Simulation summary

| Compound | Symmetry | Case | measured | Functional | Remark | Result |
|---|---|---|---|---|---|---|
| VCrO4 | C2/m | - | VCrO4 (VCrO4 type, Cmcm): ordered moment = 2.1 μB (for Cr, neutron diffraction) | r²SCAN | doubtful | largest atomic spin magnetic moment 2.402 Bohr magnetons |
| CdMg2GeS4 | Cm | +1% biaxial strain in the (001) plane | - | r²SCAN | - | calculated band gap 0.20 eV |
| NiCuRb2F6 | Fm-3m | - | - | PBEsol+SOC | - | net spin moment 0.10 μ_B/atom |
| Al2Cu2ZnS6 | P1 | - | - | r²SCAN | - | formation energy -0.81 eV per atom |
| MoTaS2Se2 | - | freestanding sheet, +2% uniaxial strain along a shortest lattice vector | - | r²SCAN | doubtful | work function 5.99 eV |
| Bi2Sr3S4Te2 | R-3m | - | - | HSE06+D3(BJ) | without LO-TO splitting | top zone-centre optical mode 285 cm-1 |
| BiAlCa2O6 | Fm-3m | - | - | LDA | - | calculated band gap 0.77 eV |
| GeSe2 | P63/mmc | - | GeSe2 (phase not stated): formation enthalpy = -93.2 kJ/mol, or -0.322 eV/atom (single crystal, 298.15 K, mean of two discrepant calorimetric methods, uncertainty 12 kJ/mol, fluorine combustion) | r2SCAN+rVV10 | - | formation energy 0.09 eV per atom |
| Ga2Co2Yb | I4/mmm | -2% biaxial strain in the (001) plane | - | MACE-MPA-0 (machine-learned potential) | - | strain energy per atom 4.602 meV per atom; mean biaxial stress (tension positive) -2.215 GPa |
| GaIn2TeSe2 | Cm | - | - | HSE06+D3 | - | shortest center-to-vertex distance in the Te coordination polyhedron 2.656 angstrom; distance from tellurium to the furthest atom in its first coordination sphere 2.802 angstrom |
| In4As3Sb | P-4m2 | - | - | PET-OMAD-S (machine-learned potential) | - | formation energy -0.16 eV per atom |
| FePd8Cu2 | C2/m | -2% biaxial strain in the (001) plane | - | r²SCAN | - | density of states N(E) averaged over approximately E_F ± 0.4 eV 0.804 states/eV per atom; DOS spin polarization near E_F -26.20 %; largest atomic spin magnetic moment 3.615 Bohr magnetons; strain energy per atom 9.495 meV per atom; mean biaxial stress (tension positive) -5.342 GPa |
| Ni5Mn3 | Cmmm | +1% uniaxial strain along [010] | - | r²SCAN | - | density of states N(E) averaged over approximately E_F ± 0.2 eV 0.442 states/eV per atom; DOS spin polarization near E_F -29.52 %; largest atomic spin magnetic moment 3.640 Bohr magnetons |
| kyanite (Al2SiO5) | P-1 | -0.8% uniaxial strain along [100] | - | r2SCAN+D4 | - | effective mass of electrons 0.42 mₑ |
| Sn2ScNaO6 | P4/mmm | - | - | GGA-PBEsol | - | atomic volume 12.6 Å^3/atom |
| GaCo2Ir2Mn2Si | P-4m2 | -0.75% biaxial strain in the (001) plane | - | GGA-PBEsol | - | cell parameter a 4.074 angstrom; cell parameter along the c axis 5.917 angstrom; density ρ 12.01 g/cc; average nearest-neighbor distance ⟨d_NN⟩ 2.497 angstrom; shortest center-to-vertex distance in the Mn coordination polyhedron 2.476 angstrom; distance from manganese to the furthest atom in its first coordination sphere 2.560 angstrom |